DFT results

An O self-interstitial adjacent to a Zr substitutional on Hf (Oᵢ–Zr_Hf) in monoclinic HfO₂ (charge -1, spin 1/2, about C1 symmetry, nucleus: Hf with 7 O at 2.05 to 2.24 Å, 3.18 Å from the atom with the most spin) was studied in DD-PBE0 on HSE06 geometries (remark: this charge is never the stable one; the isotropic part lacks core polarization), where its Hf-177 isotropic HFCC equals -10.5 MHz and its dipolar ¹⁷⁷Hf hyperfine coupling constant T (A∥ = a_iso + 2T) equals -0.38 MHz. Within r2SCAN on HSE06 geometries, a N substitutional on O adjacent to a Ga substitutional on Hf (N_O–Ga_Hf) in ordered Hf₀.₅Zr₀.₅O₂ (space group No. 7) (polar orthorhombic phase, Hf and Zr in alternate (001) planes, charge +3, spin 1/2, on the O site with 1 Hf and 2 Zr at a mean 2.11 Å, about C1 symmetry, nucleus: Hf with 7 O at 2.09 to 2.27 Å, 2.98 Å from the atom with the most spin) (remark: the isotropic part lacks core polarization) is found to have a Hf-177 isotropic HFCC of 22.1 MHz and a dipolar ¹⁷⁷Hf hyperfine coupling constant T (A∥ = a_iso + 2T) of 1.89 MHz.